- Sr3PtAu3 in C2/m: r²SCAN occupation n_5d per Pt atom 9.5, platinum 5d band centre (filled states only, Fermi level at zero) -2.54 eV, occupation n_5d per Au atom 9.8, gold 5d band centre (filled states only, Fermi level at zero) -4.64 eV
- RhPtSb2 in P-3m1: r²SCAN occupation n_4d per Rh atom 8.5, rhodium 4d band centre (filled states only, Fermi level at zero) -2.84 eV, occupation n_5d per Pt atom 9.0, platinum 5d band centre (filled states only, Fermi level at zero) -4.01 eV, occupation n_5s per Sb atom 1.7, antimony 5s band centre (filled states only, Fermi level at zero) -10.12 eV
- Y6In2N in Fm-3m, #225: r²SCAN occupation n_4d per Y atom 1.9, yttrium 4d band centre (filled states only, Fermi level at zero) -1.76 eV, occupation n_5s per In atom 1.2, indium 5s band centre (filled states only, Fermi level at zero) -5.91 eV, occupation n_5p per In atom 2.6, indium 5p band centre (filled states only, Fermi level at zero) -1.86 eV
- ScCr2Al4 in I4/mmm: r²SCAN occupation n_3d per Sc atom 2.0, scandium 3d band centre (filled states only, Fermi level at zero) -1.79 eV, occupation n_3d per Cr atom 5.1, chromium 3d band centre (filled states only, Fermi level at zero) -2.53 eV, occupation n_3p per Al atom 2.4, aluminum 3p band centre (filled states only, Fermi level at zero) -3.56 eV
- TlY3O6 in R-3, #148: r²SCAN occupation n_6s per Tl atom 0.8, centre of gravity of the occupied Tl 6s states with respect to the top of the valence band -5.28 eV, occupation n_6p per Tl atom 0.7, centre of gravity of the occupied Tl 6p states with respect to the top of the valence band -2.74 eV, occupation n_4d per Y atom 1.2, centre of gravity of the occupied Y 4d states with respect to the top of the valence band -2.21 eV
- Zr3PtS in Cmcm, #63: r²SCAN occupation n_4d per Zr atom 3.1, zirconium 4d band centre (filled states only, Fermi level at zero) -2.58 eV, occupation n_5d per Pt atom 8.8, platinum 5d band centre (filled states only, Fermi level at zero) -4.20 eV, occupation n_3p per S atom 4.4, sulfur 3p band centre (filled states only, Fermi level at zero) -6.11 eV
- Ti4SiPN2 in P-6m2, #187: r²SCAN occupation n_2p per N atom 4.1, nitrogen 2p band centre (filled states only, Fermi level at zero) -5.60 eV
- La2RhIr3Sn4 in P-4m2, #115: r²SCAN occupation n_5d per La atom 2.0, lanthanum 5d band centre (filled states only, Fermi level at zero) -2.46 eV, occupation n_4f per La atom 0.2, lanthanum 4f band centre (filled states only, Fermi level at zero) -1.67 eV, occupation n_4d per Rh atom 8.4, rhodium 4d band centre (filled states only, Fermi level at zero) -2.43 eV
- SrCoNiSi2 in I-4m2, #119: r²SCAN occupation n_3d per Co atom 8.0, cobalt 3d band centre (filled states only, Fermi level at zero) -2.16 eV, occupation n_3d per Ni atom 8.9, nickel 3d band centre (filled states only, Fermi level at zero) -2.55 eV, occupation n_3p per Si atom 3.2, silicon 3p band centre (filled states only, Fermi level at zero) -3.16 eV
- V2Co2Rh in P4/mbm, #127: r²SCAN occupation n_3d per V atom 3.9, vanadium 3d band centre (filled states only, Fermi level at zero) -2.26 eV, occupation n_3d per Co atom 7.8, cobalt 3d band centre (filled states only, Fermi level at zero) -2.29 eV, occupation n_4d per Rh atom 8.3, rhodium 4d band centre (filled states only, Fermi level at zero) -2.69 eV
- HfCoCu in Cmcm, #63: r²SCAN occupation n_5d per Hf atom 3.2, hafnium 5d band centre (filled states only, Fermi level at zero) -2.40 eV, occupation n_3d per Co atom 8.0, cobalt 3d band centre (filled states only, Fermi level at zero) -1.55 eV, occupation n_3d per Cu atom 9.7, copper 3d band centre (filled states only, Fermi level at zero) -3.36 eV
- NiCu5Zn2 in Pbam, #55: r²SCAN occupation n_3d per Ni atom 9.0, nickel 3d band centre (filled states only, Fermi level at zero) -1.60 eV, occupation n_3d per Cu atom 9.8, copper 3d band centre (filled states only, Fermi level at zero) -3.25 eV, occupation n_3d per Zn atom 10, zinc 3d band centre (filled states only, Fermi level at zero) -7.65 eV
- Cr3O8 in Pnnm, #58: r²SCAN+U occupation n_3d per Cr atom 3.9, centre of gravity of the occupied Cr 3d states with respect to the top of the valence band -4.08 eV, occupation n_2p per O atom 4.6, centre of gravity of the occupied O 2p states with respect to the top of the valence band -3.00 eV
- Co2Sc3B2N3 in I4/mmm, #139: r²SCAN occupation n_3d per Co atom 7.9, cobalt 3d band centre (filled states only, Fermi level at zero) -2.18 eV, occupation n_3d per Sc atom 1.5, scandium 3d band centre (filled states only, Fermi level at zero) -3.78 eV, occupation n_2p per B atom 2.4, boron 2p band centre (filled states only, Fermi level at zero) -4.67 eV
- TiSnTe3 in Pnma, #62: r²SCAN+rVV10 occupation n_3d per Ti atom 2.7, titanium 3d band centre (filled states only, Fermi level at zero) -2.50 eV, occupation n_5s per Sn atom 1.8, tin 5s band centre (filled states only, Fermi level at zero) -6.30 eV, occupation n_5p per Sn atom 2.0, occupation n_5s per Te atom 1.8
- Ag5Ga2Sn2 in P-1, #2: r²SCAN occupation n_5s per Sn atom 1.7, tin 5s band centre (filled states only, Fermi level at zero) -6.90 eV, occupation n_5p per Sn atom 2.7, tin 5p band centre (filled states only, Fermi level at zero) -3.17 eV
- MgSn3 in Pm-3m, #221: r²SCAN occupation n_5s per Sn atom 1.7, tin 5s band centre (filled states only, Fermi level at zero) -6.70 eV, occupation n_5p per Sn atom 2.6, tin 5p band centre (filled states only, Fermi level at zero) -3.32 eV
- LaNdZr2O7 in Imma, #74: r²SCAN occupation n_4d per Zr atom 1.7, centre of gravity of the occupied Zr 4d states with respect to the top of the valence band -2.74 eV, occupation n_2p per O atom 4.9, centre of gravity of the occupied O 2p states with respect to the top of the valence band -1.70 eV
- Sr5La6Nb4O24 in C2/c, #15: r²SCAN occupation n_2p per O atom 4.9, centre of gravity of the occupied O 2p states with respect to the top of the valence band -1.67 eV
- K3Ce2USe6 in C2/m, #12: r²SCAN+rVV10 occupation n_3p per K atom 6.0, centre of gravity of the occupied K 3p states with respect to the top of the valence band -14.82 eV, occupation n_5d per Ce atom 1.7, occupation n_4f per Ce atom 1.2, centre of gravity of the occupied Ce 4f states with respect to the top of the valence band -0.64 eV, occupation n_6d per U atom 1.9
- LaIr2GaGe in P4/nmm, #129: r²SCAN occupation n_4s per Ga atom 1.1, gallium 4s band centre (filled states only, Fermi level at zero) -6.95 eV, occupation n_4p per Ga atom 2.0, gallium 4p band centre (filled states only, Fermi level at zero) -3.71 eV, occupation n_4s per Ge atom 1.3, germanium 4s band centre (filled states only, Fermi level at zero) -9.69 eV
- Ag2GeS3 in P21/c: r²SCAN occupation n_4d per Ag atom 9.8, centre of gravity of the occupied Ag 4d states with respect to the top of the valence band -3.12 eV, occupation n_4s per Ge atom 1.2, centre of gravity of the occupied Ge 4s states with respect to the top of the valence band -10.39 eV, occupation n_4p per Ge atom 2.2, occupation n_3p per S atom 4.7
- FrBiO2 in C2/c: r²SCAN+rVV10 occupation n_6s per Bi atom 1.5, centre of gravity of the occupied Bi 6s states with respect to the top of the valence band -8.46 eV, occupation n_6p per Bi atom 1.6, centre of gravity of the occupied Bi 6p states with respect to the top of the valence band -2.83 eV, occupation n_2p per O atom 5.1, centre of gravity of the occupied O 2p states with respect to the top of the valence band -1.79 eV
- RbNbOBr4 in C2: r²SCAN+rVV10 occupation n_4p per Rb atom 6.0, centre of gravity of the occupied Rb 4p states with respect to the top of the valence band -9.05 eV, occupation n_4d per Nb atom 3.0, centre of gravity of the occupied Nb 4d states with respect to the top of the valence band -3.00 eV, occupation n_2p per O atom 4.6, centre of gravity of the occupied O 2p states with respect to the top of the valence band -3.22 eV
- AuSc4TeSe2 in P2/m, #10: r²SCAN occupation n_5d per Au atom 9.6, gold 5d band centre (filled states only, Fermi level at zero) -5.21 eV, occupation n_3d per Sc atom 1.9, scandium 3d band centre (filled states only, Fermi level at zero) -2.62 eV, occupation n_5s per Te atom 1.7, tellurium 5s band centre (filled states only, Fermi level at zero) -12.69 eV
- Pb2Nb2O3(SeO3)4 in C2/c, #15: r²SCAN occupation n_4p per Se atom 2.1, centre of gravity of the occupied Se 4p states with respect to the top of the valence band -4.96 eV, occupation n_2p per O atom 4.8, centre of gravity of the occupied O 2p states with respect to the top of the valence band -2.82 eV
- CaLa2FeO6 in C2/m: r²SCAN+U occupation n_5d per La atom 1.2, centre of gravity of the occupied La 5d states with respect to the top of the valence band -2.62 eV, occupation n_4f per La atom 0.2, centre of gravity of the occupied La 4f states with respect to the top of the valence band -1.80 eV, occupation n_3d per Fe atom 5.6, centre of gravity of the occupied Fe 3d states with respect to the top of the valence band -5.68 eV
- ordered Cs1.5K0.5OsO4 in P-3m1, #164: r²SCAN occupation n_2p per O atom 4.9, centre of gravity of the occupied O 2p states with respect to the top of the valence band -4.51 eV
- C10H12Br2O4 in P2_1/c, #14: r²SCAN+rVV10 occupation n_2p per C atom 2.7, centre of gravity of the occupied C 2p states with respect to the top of the valence band -4.65 eV, occupation n_1s per H atom 0.7, centre of gravity of the occupied H 1s states with respect to the top of the valence band -5.05 eV, occupation n_2p per O atom 4.5, centre of gravity of the occupied O 2p states with respect to the top of the valence band -3.35 eV
- MgAu6Ga in P4/mmm, #123: r²SCAN occupation n_5d per Au atom 9.7, gold 5d band centre (filled states only, Fermi level at zero) -4.77 eV, occupation n_4s per Ga atom 1.5, gallium 4s band centre (filled states only, Fermi level at zero) -6.35 eV, occupation n_4p per Ga atom 2.5, gallium 4p band centre (filled states only, Fermi level at zero) -4.17 eV
- AuSbAs2 in C2/m, #12: r²SCAN occupation n_4s per As atom 1.8, arsenic 4s band centre (filled states only, Fermi level at zero) -11.14 eV, occupation n_4p per As atom 3.3, arsenic 4p band centre (filled states only, Fermi level at zero) -3.94 eV
- KMnCrF6 in P-31c, #163: r²SCAN+U occupation n_2p per F atom 5.7, centre of gravity of the occupied F 2p states with respect to the top of the valence band -4.13 eV